Calculated properties

Task: estimate the r2SCAN+rVV10 result for MoH3F3 (space group R3m) (at 4 GPa).
Answer: hole eff. mass (directional harmonic avg.) 1.554 mₑ

Q: What does PBEsol give for BaAl4O7 (space group C2/c, no. 15) (remark: doubtful)?
A: The hole eff. mass (directional harmonic avg.) is 1.715 mₑ.